P-site Ge (site 2 of 4) in a sheet of SiP2 (substituted fraction x = 1/32) was studied in r2SCAN, where its cell length a equals 3.460 angstrom, its b equals 10.12 angstrom, its vertical height h between the lowest and highest atoms equals 5.567 angstrom, its mean dopant–neighbour distance over the 3 closest atoms equals 2.372 angstrom and its relative change in area per atom equals -0.925 %.

A freestanding sheet of monoclinic MnS6F2 (C2/m) (1-layer) was studied in PBEsol+SOC (remark: not the ground state), where its maximum local spin moment equals 4.476 μ_B and its magnitude of the largest atomic orbital magnetic moment equals 0.001 μ_B.

Within r2SCAN, the orthorhombic MnPt6Zn5 (010) surface (Cmmm) (slab thickness = 6.0 Å) (remark: not the ground state) is found to have a total magnetic moment per atom of 0.39 μB per atom.

Within PET-OMAD-S (machine-learned potential), ZrTi2Nb2N5 (I4mm) is found to have an average volume per atom of 10.4 A^3/atom.

the δ-Y4Zr3O12 (0001) surface (slab thickness = 8.8 Å) was studied in vdW-DF3-opt1, where its conduction band minimum below the vacuum level equals 2.36 eV.

Within PBEsol, the (100) surface of Ga3Al2Sb5 (C2) (19.4 Å film) is found to have a conduction band minimum below the vacuum level of 4.21 eV.

Within HSE06, Ti-site Zn in ramsdellite TiO2 (substituted fraction x = 1/8) is found to have a cell length a of 9.552 angstrom, a b of 2.972 angstrom, a unit-cell parameter c of 4.916 angstrom, a mean dopant–neighbour distance over the 6 closest atoms of 2.042 angstrom and a change in average atomic volume of 2.404 %.

the hexagonal HfZrB4 (11-20) surface (P6/mmm) (slab thickness = 7.9 Å) was studied in r2SCAN+SOC (remark: doubtful: it includes the strain energy of another functional's geometry), where its surface energy γ equals 3.64 J m-2.

A neutral Sb vacancy in trigonal Sc6IrSb2 (P31m) (27-atom cell, chemical potentials of the pure elements) was studied in rMS-RPBEl (remark: doubtful: it includes the strain energy of another functional's geometry), where its formation energy equals 3.51 eV.

Within BEEF-vdW, the hexagonal ZrCuAl (10-10) surface (P-62m) (slab thickness = 22.7 Å) (remark: doubtful: it includes the strain energy of another functional's geometry) is found to have a surface energy γ of 2.06 J m-2.

Within LDA, orthorhombic In2AlGa2P3S3 (Pmm2) is found to have a calculated band gap of 1.01 eV.

Within PBEsol, rhombohedral Pd3Se8 (R-3) is found to have a N(E) within ~0.4 eV of EF of 0.484 states/eV per atom.

NiPtAgCuAl4 (Pmm2) was studied in r2SCAN, where its average volume per atom equals 14.1 A^3/atom.

A neutral H vacancy in trigonal Y2SSeH2 (P-3m1) (calculated in a cell of 54 atoms) was studied in HSE06, where its average nearest-neighbor outward relaxation at the defect site equals 0.041 angstrom and its maximum host-atom displacement Δr_max equals 0.041 angstrom.

orthorhombic HfTa2C2 (Immm) was studied in HSE03, where its N(E) within ~0.4 eV of EF equals 0.265 states/eV per atom.

Within PBEsol, the monoclinic Tl2HSBr (100) surface (P21/m) (slab thickness = 6.0 Å) is found to have a surface energy γ of 0.09 J m-2.

Within HISS, the (101) surface of HfTa4Si3 (I4/mcm) (6.8 Å film) (remark: doubtful: it includes the strain energy of another functional's geometry) is found to have a surface energy γ of 2.18 J m-2.

the orthorhombic Sc4O (110) surface (Cmce) (slab thickness = 5.6 Å) was studied in PBEsol, where its N(E) within ~0.2 eV of EF equals 1.783 states/eV per atom.

Within SevenNet-0 (machine-learned potential), Ti-site vanadium (site 1 of 3) in trigonal TaTi5C4Si2 (P-3m1) (substituted fraction x = 1/20) is found to have a substitution energy E_sub of 0.44 eV.

tetragonal MnFe3Co3Pt (P4mm) was studied in PBEsol (remark: not the ground state), where its N(E) within ~0.4 eV of EF equals 1.299 states/eV per atom, its DOS spin polarization near EF equals -1.98 % and its maximum local spin moment equals 2.920 μ_B.

Within r2SCAN, cubic Ti3Ru (Fm-3m) is found to have a cell length a of 6.313 angstrom, a theoretical density of 6.459 g/cm^3, an average nearest-neighbor distance of 2.734 angstrom and a minimum atomic pair distance r_min of 2.734 angstrom.

Within LDA, a neutral In vacancy (site 1 of 6) in rhombohedral In6AlAs4Sb3 (R3m) (calculated in a cell of 42 atoms) (remark: doubtful: the moment doesn't fit the electron count, so bands are partly filled on this k-mesh) is found to have a net spin magnetization integrated over the cell of 0.555 μ_B and a maximum local spin moment of 0.210 μ_B.

A neutral Co vacancy in tetragonal WCoNi2 (I-4m2) (32-atom cell, chemical potentials of the pure elements) was studied in HSE06 (remark: doubtful: it includes the strain energy of another functional's geometry), where its formation energy equals 1.42 eV.

Within r2SCAN-L, Se substituting for Al in Sr2AlNbO6 (Fm-3m) (1 in 4) (remark: doubtful: it includes the strain energy of another functional's geometry) is found to have a substitution energy E_sub of 10.39 eV.